First-principles data

Task: estimate the r2SCAN meta-GGA result for Sr2RuSbO6 (space group P2_1/c).
Answer: effective mass of electrons 5.50 m_e

Q: What does r2SCAN+U give for Sr2UMoO6 (space group P21/c)?
A: The effective mass of electrons is 2.80 m_e.

Q: What does r2SCAN meta-GGA give for Hf3N4 (trihafnium tetranitride) (space group C2/m)?
A: The effective mass of electrons is 0.60 m_e.

Q: What does r2SCAN+U give for KNi(SO4)2 (space group P-3)?
A: The effective mass of electrons is 6.80 m_e.